crystal & case & functional & remark & result \\
\hline
a-SiO2-coated MoS2 monolayer & Si atom (bonded to 3 O at 1.65 to 1.66 Å and 1 Si at 2.42 Å; 1.4 Å from the defect's centre; 3.3 Å into the amorphous SiO2 from the interface) at an O vacancy (charge 0; 2.7 Å into the amorphous SiO2 from the interface) in a stack & HSE06 on HSE06+D3(BJ) geometries & one small model of the interface & IAO partial charge on Si in the ground state 1.33 e \\
missing Si atom close to the Si3N4/Si(001) heterointerface & depth 1.2 Å in Si (interface 1), 2 N + 2 Si coordination & r²SCAN & one site in one model; the defect moves or rebonds away from this site; includes a wider rearrangement of the stack; its rebonding leaves an atom further out short of a bond; the same calculation in HSE06 missed its lab check & effective electron correlation energy, U_eff, of the defect in charge state -1 0.63 eV \\